Computed values

Cu5Co19O32 (Cm, monoclinic) | r2SCAN+U | energy of formation -1.2 eV/atom
Y2CoAs (Amm2, orthorhombic) | DFT (r2SCAN) | energy of formation -0.9 eV/atom
NaTl2Rh3F12 (R-3m, rhombohedral) | DFT (r2SCAN) | energy of formation -2.0 eV/atom
SrAgSn3 (Cmcm, orthorhombic) | DFT (r2SCAN) | energy of formation -0.3 eV/atom